Simulation summary

r²SCAN run on Ba3Mg2Cu2P4 [P-3m1] finished: elastic constant C11 = 112 GPa, elastic constant C12 = 34.3 GPa, elastic constant C13 = 31.9 GPa, elastic constant C33 = 111 GPa, elastic constant C44 = 41.8 GPa, elastic constant C14 = 3.5 GPa
r²SCAN run on orthorhombic Sr2Ta2O7 [Cmc21, no. 36] finished: Ta 5d electron count per atom (filled states) = 2.4, occupied Ta 5d band centre relative to the VBM = -3.56 eV, O 2p electron count per atom (filled states) = 5.0, occupied O 2p band centre relative to the VBM = -2.14 eV
r²SCAN run on rhombohedral Sc4Rh2PtIn [R-3m, no. 166] finished: calculated band gap = 0.00 eV
r²SCAN shifted to the HSE06 gap with spin–orbit coupling run on triclinic CsPb2GaF8 [P-1, no. 2] finished: 589 nm refractive index along an indicatrix axis inclined at 21° to a = 1.68, refractive index at 589 nm in a direction 26° from the b axis = 1.70, refractive index at 589 nm nearly normal to the ab plane = 1.72
r²SCAN run on La(SH)S [P21/m] finished: me* = 2.30 mₑ
r²SCAN run on cubic SrRh2 [Fd-3m, no. 227] finished: magnetization = 0.11 T, degree of spin polarisation at the Fermi energy = -35 %
r²SCAN run on Li2Ba2Cd [Immm] finished: nearest-neighbour spacing d(Li–Li) = 2.82 Å, shortest Li–Cd distance = 3.03 Å, shortest Li–Ba distance = 3.66 Å
r²SCAN run on monoclinic Y2GaAl [P21/m, no. 11] finished: g(EF) = 0.58 per eV per atom
r²SCAN run on orthorhombic BaYScO4 [Pnma, no. 62] finished: electron effective mass along the a axis = 1.2 mₑ, me* along b = 1.3 mₑ, electron effective mass along c = 1.7 mₑ
r²SCAN run on orthorhombic YAgGa2 [Pnma, no. 62] finished: average volume of yttrium atoms by Bader partitioning = 16.1 Å3, average volume of silver atoms by Bader partitioning = 21.6 Å3, average volume of gallium atoms by Bader partitioning = 19.4 Å3
r²SCAN+U run on trigonal NaBaCrF6 [P312, no. 149] finished: energy above hull (E_hull) = 29 meV atom⁻¹, mass per unit volume = 3.73 g cm⁻³
r²SCAN run on Sr3CuAu3 [C2/m] finished: Cu 3d electron count per atom (filled states) = 9.9, Cu 3d-band center vs. EF (occupied states) = -2.64 eV, Au 5d electron count per atom (filled states) = 9.8, Au 5d-band center vs. EF (occupied states) = -4.74 eV
r²SCAN run on trigonal Sc3Au2Zn [P-3m1, no. 164] finished: unscreened plasma frequency = 3.58 eV, rms Fermi velocity ⟨v_F²⟩^(1/2) = 3.87 ×10⁵ m/s, figure of merit ρ0λ = 15.8 ×10⁻¹⁶ Ω m², minimum plasma frequency = 2.99 eV, ωp,max = 3.85 eV, ρ × λ (best axis) = 14.2 ×10⁻¹⁶ Ω m²
r²SCAN run on tetragonal Zr2CuSb3 [P-4m2, no. 115] finished: unscreened plasma frequency = 3.50 eV, rms Fermi velocity ⟨v_F²⟩^(1/2) = 5.00 ×10⁵ m/s, figure of merit ρ0λ = 23.0 ×10⁻¹⁶ Ω m², minimum plasma frequency = 1.80 eV, ωp,max = 4.09 eV, ρ × λ (best axis) = 17.7 ×10⁻¹⁶ Ω m²
r²SCAN run on hexagonal Sc6VBi2 [P-62m, no. 189] finished: lightness (L*) = 73, a* = 2, colour coordinate b* = 5, chroma C* = 6
r²SCAN run on orthorhombic La2Ga3Ge4 [Cmce, no. 64] finished: g(EF) = 0.25 per eV per atom